Compound & Theory & Remark & Result \\
\hline
CH3CH2CH(a) → CH3CH2C(a) + H(a) on the Mo(110) facet & harmonic transition-state theory on r2SCAN+rVV10//rev-vdW-DF2 & the same calculation in rev-vdW-DF2 missed its lab check on barriers & log10 of the forward rate constant in s⁻¹ (200 °C) 12.2; log10 of the forward rate constant in s⁻¹ (300 °C) 12.4; log10 of the forward rate constant in s⁻¹ (400 °C) 12.6; log10 of the backward rate constant in s⁻¹ (300 °C, per site at unit coverages) 4.4 \\
surface reaction C2H5(ads) + O(ads) → CH3CH(ads) + OH(ads) on Ru(10-15) & harmonic transition-state theory on r2SCAN+rVV10//rev-vdW-DF2 & the same calculation in rev-vdW-DF2 missed its lab check on barriers & log10 of the forward rate constant in s⁻¹ (200 °C, per site at unit coverages) -3.7; log10 of the forward rate constant in s⁻¹ (300 °C, per site at unit coverages) -0.8; log10 of the forward rate constant in s⁻¹ (400 °C, per site at unit coverages) 1.2; log10 of the backward rate constant in s⁻¹ (300 °C, per site at unit coverages) 0.2 \\